[r²SCAN+rVV10] hydroxyl-terminated α-Al2O3(0001) (15.3 μ-OH/nm²), band of the Al-O stretch of OH bonded to two Al (mixed with the motion of the slab's own bonds; 3 modes per cell) at the reacting site after the step O-H* + HfCl4 → O-HfCl3* + HCl, supercell cross-section 1.4 nm² (remark: the product may have lower forms; less sure, as it couples to atoms that were held): relative contribution of the named vibration to the band = 52 %
[r²SCAN+rVV10] (0001) face of beta-Si3N4 carrying 6.0 NH2 sites and 6.0 NH sites per nm², band of the Si-Cl stretch of Cl bonded to Si (mixed with the torsion of NH2 bonded to Si; skeletal bend at Si bonded to two C, Cl and N; one mode per cell) at the reacting site after the step N-H* + SiMe3Cl → N-SiMe2Cl* + CH4, supercell cross-section 1.5 nm² (remark: the product may have lower forms; less sure, as it couples to atoms that were held): relative contribution of the named vibration to the band = 44 %
[r²SCAN+rVV10] Si0.5Ge0.5(100)-(2×1), with one H on each dimer atom, band of the bend of SiH bonded to Ge and two Si (mixed with the bend of SiH bonded to two Ge and Si; 2 modes per cell), 1.2 nm² cell (remark: one random arrangement of the alloy): relative contribution of the named vibration to the band = 63 %
[r²SCAN+rVV10] α-cristobalite SiO2(101) with 4.9 single silanols per nm², band of the bend of OH bonded to Si (mixed with the Si-O stretch of OH bonded to Si; the lower in wavenumber of 2 such; one mode per cell) at the reacting site before the step O-H* + HfBr4 → O-HfBr3* + HBr, 1.6 nm² cell: relative contribution of the named vibration to the band = 71 %
[r²SCAN+rVV10] otherwise hydrogen-covered germanium (110) face, band of the bend of GeH bonded to three Ge (mixed with the wag of AsH2 bonded to Ge; 5 modes per cell) at the reacting site after the step AsH3(g) → AsH2* + H* (at two bonded surface atoms (bare Ge and bare Ge)), supercell cross-section 1.4 nm² (remark: the product may have lower forms): relative contribution of the named vibration to the band = 79 %
[r²SCAN+rVV10] hydroxyl-terminated monoclinic HfO2(-111) with 2.3 terminal and 2.3 bridged OH per nm², band of the skeletal bend at W bonded to five F and two O (mixed with the Hf-F stretch of F bonded to Hf and W; the highest in wavenumber of 3 such; one mode per cell) at the reacting site after the step O-H* + WF6 → O-WF5* + HF, supercell cross-section 1.3 nm² (remark: the product may have lower forms): relative contribution of the named vibration to the band = 48 %
[r²SCAN+rVV10] GaN(0001) with 0.75 ML OH and 0.25 ML H2O on the top-layer Ga atoms, band of the torsion of OH bonded to Ga (mixed with the Ga-O stretch of OH2 bonded to Ga; the 3rd highest in wavenumber of 4 such; 2 modes per cell), supercell cross-section 1.0 nm² (remark: the slab has an unscreened polarization field): relative contribution of the named vibration to the band = 58 %
[r²SCAN+rVV10] clean silicon (100) surface with p(2×2) dimer buckling, band of the rock of CH3 bonded to C (mixed with the C-C stretch of CH3 bonded to C; rock of CH3 bonded to N; the 4th highest in wavenumber of 4 such; 2 modes per cell) at the reacting site after the step Hf(NEtMe)4 → Hf(NEtMe)3* + NEtMe*, supercell cross-section 1.2 nm² (remark: the product may have lower forms): relative contribution of the named vibration to the band = 20 %
[r²SCAN+rVV10] bare AlN(10-10), band of the Mo-Cl stretch of Cl bonded to Mo (mixed with the motion of the slab's own bonds; one mode per cell) at the reacting site after the step MoO2Cl2 → MoO2Cl* + Cl*, supercell cross-section 0.9 nm² (remark: the product may have lower forms; less sure, as it couples to atoms that were held): relative contribution of the named vibration to the band = 52 %